| crystal | space group | system | method | median MFP of heat-carrying phonons [nm] | median heat-carrier speed [km/s] | median heat-carrier lifetime [ps] |
|---|---|---|---|---|---|---|
| HfOS | P213 | at 300 K | DFT-r2SCAN | 56 | 2.4 | 19 |
| calcium rhodium oxide (Ca3RhO6) | R-3, No. 148 | absolute temperature 300 K | DFT-r2SCAN | 55 | 3.2 | 15 |
| Ge2O3F2 | P-1, No. 2 | absolute temperature 600 K | DFT-r2SCAN | 12 | 3.7 | 2.9 |
| yttrium cobalt oxide (YCo3O6) | C2/m, No. 12 | absolute temperature 600 K | r²SCAN+U | 14 | 3.9 | 3.8 |
| NbVO4 | P2/c | at 600 K | r²SCAN+U | 12 | 3.6 | 3.0 |
| CdGaON | Pca21 | at 300 K | DFT-r2SCAN | 120 | 2.5 | 46 |
| sodium barium silver oxide (NaBa2AgO4) | P4/mmm, No. 123 | absolute temperature 300 K | DFT-r2SCAN | 17 | 2.5 | 6.9 |
| magnesium hafnium nitride (MgHfN2) | Pnma, No. 62 | absolute temperature 300 K | DFT-r2SCAN | 190 | 3.2 | 48 |